Computed values

With hybrid DFT (HSE06), we obtain for the (010) surface of Pd₁₃Si₂ (P1̄) (slab thickness = 12.0 Å) a calculated bandgap of 0.00 eV. With r2SCAN+SOC, we obtain for Sc₅Sb₄Se (I4/m) a calculated bandgap of 0.00 eV. With hybrid DFT (HSE06), we obtain for Mo₃W₂ZrN₆ (P312) a calculated bandgap of 0.00 eV. With DFT-PBEsol, we obtain for Au3Sn2Sb (C2/c) a calculated bandgap of 0.00 eV.